Simulation summary

HSE06 gives a Si dangling bond (backed by three Si, a model of the Pb1 centre) near the interface of SiO2 on Si(001) under 1.5% biaxial tension (1.1 Å into the Si from interface 1) (remark: one site in one model) a net spin moment, q = 0 of 1 μ_B, a nearest-neighbour distance of the Si atom (Si–Si), q = 0 of 2.332 Å, a net atomic charge on the Si atom from IAO population analysis, charge state 0 of -0.12 e and a largest atomic Hirshfeld spin population, on Si, charge state 0 of 0.57 μ_B.
HSE06 gives interstitial C near the interface of SiO2 on 4H-SiC(11-20) (0.8 Å into the amorphous SiO2 from interface 1, bonded to 1 C + 1 O at charge +2, bonded to 1 C + 1 O + 1 Si at charge 0) (remark: one site in one model) a net spin moment, q = +1 of 1 μ_B, a nearest-neighbor distance of the C atom, to O, charge state +1 of 1.173 Å, a net atomic charge on the C atom from IAO population analysis, charge state +1 of 0.25 e and a largest atomic Hirshfeld spin population, on C, charge state +1 of 0.38 μ_B.
HSE06 predicts that W-substitutional Ir in freestanding ML 2H-WSe2 (remark: such sites, shapes and spins missed their lab check) has a μ_spin, net, at charge -2 of 1 μ_B, a dNN(Ir–Se), q = -2 of 2.42 Å and a Bader net charge on iridium in charge state -2 of -0.01 e.
HSE06 gives defect complex V_O + 2 H near the heterointerface of an amorphous HfO2 film on amorphous InGaZn4O7 (1.8 Å into the amorphous InGaZn4O7 from interface 1) (remark: one site in one model; the passivant doesn't stay bonded at the defect) a net spin moment, q = +4 of 0.00 μ_B.
HSE06 gives interstitial H atom in the vicinity of the a-Al2O3/a-InGaZnO4 interface (2.1 Å into the amorphous InGaZnO4 from interface 1, bonded to 1 O at charge +1, bonded to 1 Zn at charge -1) (remark: one site in one model) a net spin moment, q = -1 of 0.00 μ_B, a nearest-neighbor distance of the H atom, to Zn, charge state -1 of 1.661 Å and a net atomic charge on the H atom from IAO population analysis, charge state -1 of -0.38 e.
HSE06 gives defect complex V_O + 2 F near the heterointerface of an amorphous Al2O3 film on amorphous InGaZn4O7 (0.2 Å into the amorphous Al2O3 from interface 1) (remark: one site in one model) a net spin moment, q = +2 of 0.00 μ_B.
HSE06 gives W on In's site with added H near the interface of amorphous Al2O3 on bixbyite In2O3(001) (3.7 Å into the bixbyite In2O3 from interface 1) (remark: one site in one model) a net spin moment, q = +1 of 1 μ_B and a largest atomic Hirshfeld spin population, on W, charge state +1 of 0.80 μ_B.
HSE06 gives N_O with added H near the a-HfO2/a-In3GaZn2O8 interface (6.4 Å into the amorphous In3GaZn2O8 from interface 1) (remark: one site in one model; the passivant doesn't stay bonded at the defect) a net spin moment, q = +1 of 1 μ_B and a largest atomic Hirshfeld spin population, on N, charge state +1 of 0.78 μ_B.
HSE06-D3(BJ) on r2SCAN+rVV10 geometries predicts that a single Ne atom on a freestanding 1H-MoS2 monolayer with one S vacancy in the top surface (at the transition state for passing through) has a net spin moment of 2 μ_B, a size of the largest atomic moment that opposes the main one (in its PAW sphere) of 0.45 μB, a size of the largest atomic moment (in its PAW sphere) of 1.02 μB and a theoretical Γ-point band gap (80-atom sheet supercell) of 1.21 eV.
HSE06 predicts that V_O defect in the interface region of a-SiO2 on a-InGaZnO4 (1.2 Å into the amorphous InGaZnO4 from interface 2, at a site bonded to 3 In) (remark: one site in one model) has a net spin moment, q = +1 of 1 μ_B, a minimum In–In distance across the vacancy (q = +1) of 3.29 Å and a largest atomic Hirshfeld spin population, on In, charge state +1 of 0.46 μ_B.
HSE06 predicts that Te-substitutional Sb in freestanding ML 2H-MoTe2 (remark: the spin is unsure; such sites, shapes and spins missed their lab check) has a μ_spin, net, at charge +1 of 2 μ_B.
HSE06 gives an N dangling bond (backed by two Si) with O in place of the N near the interface of nitrided SiO2 on Si0.75Ge0.25(110) strained to Si (0.2 Å into the Si0.75Ge0.25 from interface 2) (remark: one site in one model) a net spin moment, q = 0 of 0.00 μ_B, a nearest-neighbor distance of the O atom, to Si, charge state 0 of 1.605 Å and a net atomic charge on the O atom from IAO population analysis, charge state 0 of -0.90 e.